* F⁻ + HfF₂Cl⁺ ion-pair channel of gas-phase HfF₃Cl under electron impact: B2GP-PLYP-D3(BJ)//ωB97X-D3(BJ) (remark: not checked against measurements) reaction threshold energy from thermochemistry at 0 K 11.51 eV
* amorphous InGaZnO4 of low density (5.53 g/cm³), In atom (neighbours O at 2.04, 2.06, 2.07 and 2.12 Å; nearest metal Zn at 3.31 Å; 2.55 Å from the defect) at an O vacancy (charge +2; the missing O was bonded to 3 In and 1 Ga; nearest metals Ga at 2.1 Å, In at 2.4 Å, In at 2.4 Å, In at 2.6 Å and In at 3.1 Å): r²SCAN (remark: such values missed their lab check, which had only other elements; a learned potential made the glass; the sign means little, as η is near 1) ¹¹⁵In NQCC (C_Q) -199 MHz, electric-field-gradient (EFG) asymmetry η 0.95